DFT results

We ran HSE06 on Au2CuNiSn2 [Immm] (at 4 GPa) (remark: without LO-TO splitting) and found that its ω_max(Γ) is 201 cm-1.

When Cd2HgS4Sn [Pmm2] is calculated with HSE06 (remark: without LO-TO splitting), the ω_max(Γ) is 279 cm-1.

When Mg2Sn2Sr [I4/mmm] (+2.4% uniaxial strain along [110], other dimensions held) is calculated with HSE06 (remark: without LO-TO splitting), the ω_max(Γ) is 243 cm-1.

When ilmenite-type manganese metagermanate [R-3] is calculated with HSE06 (remark: without LO-TO splitting), the ω_max(Γ) is 712 cm-1.

We ran r2SCAN on magnesium germanium phosphide [P-4m2] (-1% uniaxial strain along [100]) (remark: without LO-TO splitting) and found that its ω_max(Γ) is 395 cm-1.

We ran r2SCAN+D3(BJ) on Br6F3Lu2Y [C2/m] (-1% uniaxial strain along [001]) (remark: without LO-TO splitting) and found that its ω_max(Γ) is 523 cm-1.

We ran r2SCAN on LaLuV2O8 [I-4m2] (+1% biaxial strain in the (001) plane) (remark: without LO-TO splitting) and found that its ω_max(Γ) is 903 cm-1.

When KAsS2 [P-3m1] is calculated with PET-OMAD-S+D3(BJ) (machine-learned potential) (remark: without LO-TO splitting), the ω_max(Γ) is 287 cm-1.